DFT results

crystal; space group; system; method; calculated band gap [eV]
BaSr2MgSi2O8; P-3m1; in the BaCa2MgSi2O8 lattice; CAM-B3LYP; 10.35